Calculated properties

The reaction PH3(g) + Cl* → PH2* + HCl(g) (exchange with a surface group; the molecule's H atom bonds to the surface group's Cl atom, and the rest of the molecule stays on the surface) at a surface Ga atom on otherwise adsorbate-free GaP(110) (a neighbouring P is H-terminated, 1.25 nm² supercell) was studied in transition-state theory on RPBE//r²SCAN+rVV10 (remark: not checked against measurements; the barrier may be largely the molecule's release from another site; the saddle may be that of another motion), where its log10 of the rate of crossing the barrier in s⁻¹ (from the gas at 1 Torr, per free site, 400 °C) equals -5.4, its log10 of the rate of crossing the barrier in s⁻¹ (from the gas at 1 Torr, per free site, 550 °C) equals -3.9, its log10 of the rate of crossing the barrier in s⁻¹ (from the gas at 1 Torr, per free site, 700 °C) equals -2.8, its log10 of the rate constant of crossing the barrier in s⁻¹ (from the adsorbed state, 400 °C) equals 2.7, its log10 of the rate constant of crossing the barrier in s⁻¹ (from the adsorbed state, 550 °C) equals 4.6 and its log10 of the rate constant of crossing the barrier in s⁻¹ (from the adsorbed state, 700 °C) equals 6.0.
Within RPBE, a single adatom of Ag at a step of type A (square microfacet) on Pd(111) (remark: the same calculation in r2SCAN+rVV10 missed its lab check on barriers; the slab's magnetism may be an artefact) is found to have a hopping barrier on the upper terrace of 0.071 eV, a hopping barrier along the step's foot of 0.243 eV, a barrier for descending the step by a hop, from its upper edge of 0.326 eV, a Ehrlich-Schwoebel barrier by a hop (descent saddle less terrace saddle) of 0.268 eV, a barrier for descending the step by exchange, from its upper edge of 0.607 eV and a Ehrlich-Schwoebel barrier by exchange (descent saddle less terrace saddle) of 0.549 eV.
The Al(i) defect in molybdite (MoO3) was studied in r²SCAN+rVV10 (remark: this charge state isn't settled), where its distance from the Al atom to its nearest neighbour, O (charge +3) equals 1.77 Å, its distance from the Al atom to its nearest neighbour, O (charge +2) equals 1.76 Å and its distance from the Al atom to its nearest neighbour, O (charge +1) equals 1.77 Å.
Within r²SCAN, a pair of substitutional nickel (replacing molybdenum) and interstitial oxygen atoms in Mo (Im-3m, cubic) (pair at 2.76 Å in a cell of 108 lattice sites, no bridging host atoms, 5 Mo in the first shell of O) is found to have a change in the relaxation volume on pairing of 1.0 Å³, a largest displacement of a host atom of 0.33 Å, a Bader charge of Ni of -0.41 e, a shortest Ni-Mo distance of 2.54 Å, a displacement of Ni off the lattice site of 0.29 Å and a Bader charge of O of -1.24 e.
A freestanding 1.88 nm thick membrane with (112) surface orientation, made of HfAl3 (I4/mmm, tetragonal) (D0₂₂ structure, 8 atomic layers, 300 K, current along [1-10]) was studied in RPBE on rescaled r²SCAN geometries (remark: not checked against measurements), where its ballistic conductance per width (Fermi level shifted by -0.2 eV) equals 8.09 G₀/nm, its ballistic conductance per width (Fermi level shifted by -0.1 eV) equals 7.70 G₀/nm, its ballistic conductance per width (Fermi level shifted by +0.1 eV) equals 7.17 G₀/nm and its ballistic conductance per width (Fermi level shifted by +0.2 eV) equals 6.71 G₀/nm.
SiH3CH3 on silicon-terminated tetragonal MoSi2(112) with a pre-existing N(CH3)2 coverage of 4.0 per nm² (periodic surface cell of 1.24 square nanometres) was studied in rev-vdW-DF2, where its net Bader charge on the adsorbate equals 0.00 e, its work function change on adsorption equals -0.08 eV and its highest harmonic wavenumber of the adsorbate equals 3026 cm-1.
Ge on C's site next to Mg on C's site in C (Fd-3m) (net spin 0 μB at charge 0 and 1 μB at charge -1) was studied in r²SCAN + one-dimensional multiphonon theory with HSE06 coupling (remark: it has rearranged away from the named sites; the carrier changes its orbital on the way; from an extrapolated curve; such values missed their lab check badly, and real capture can be far faster), where its direct multiphonon capture cross-section at 300 K (electron capture at charge 0) equals 1.8e-18 cm².
S on O's site in HfZrO4 (Pc) (on the O site with 2 Hf + 1 Zr neighbours at a mean 2.11 Å, net spin 1 μB at charge +3 and 0 μB at charge +2, in a metastable form at charge +2) was studied in r²SCAN (remark: one charge is never the lowest (negative U); from an extrapolated curve; such barriers missed their lab check, and real ones can be far lower), where its classical capture barrier from the configuration-coordinate curves (electron capture at charge +3) equals 1.16 eV and its Marcus capture barrier (electron capture at charge +3) equals 1.71 eV.
Within optB86b-vdW on r²SCAN geometries, the Ca(Ti) defect in TiSi2 (Cmcm, orthorhombic) (remark: not checked against measurements) is found to have a solution energy (against bulk Ca and bulk Ti) of 2.14 eV.
The Li(Ga)-Ti(Ga) associate in monoclinic Ga2O3 (charge +1, spin 1, on the Ga site with 4 O at a mean 1.84 Å and the Ga site with 6 O at a mean 2.00 Å, about C1 symmetry, nucleus: Ti with 6 O at 1.75 to 2.21 Å, part of the defect, 4.55 Å from the atom with the most spin) was studied in DD-PBE0 on HSE06 geometries, where its net spin on the atom (in its Voronoi cell) equals -0.001 electrons.
Within RPBE, Sn segregated at the Σ3 (111)[1-10] symmetric tilt grain boundary in fcc Ir (0.77 nm² per solute atom) (remark: only its sign in r2SCAN was checked against measurements) is found to have a Rice-Wang change in the work of separation per solute atom (negative if embrittling) (solute at its most stable site on either fracture surface) of -2.02 eV.
Within binary-encounter-Bethe (BEB) theory on G0W0 levels//ωB97X-D3(BJ), gaseous Hf(OMe)4(PH3) (name: tetramethoxo(phosphine)hafnium) (remark: not checked against measurements) is found to have an electron-impact ionization rate coefficient (Maxwellian electrons, kT = 2 eV) of 7.5e-16 m³/s, an electron-impact ionization rate coefficient (Maxwellian electrons, kT = 3 eV) of 6.1e-15 m³/s, an electron-impact ionization rate coefficient (Maxwellian electrons, kT = 5 eV) of 3.9e-14 m³/s and an electron-impact ionization rate coefficient (Maxwellian electrons, kT = 10 eV) of 2e-13 m³/s.